First-principles data

## Sb8Te3 (#166)
rev-vdW-DF2 results
net spin moment: 0.0 μ_B/atom

## Mg2ZnS3 (Cc)
the RPA on the bulk modulus (on r2SCAN's orbitals) results
B_0 (RPA): 67.3 GPa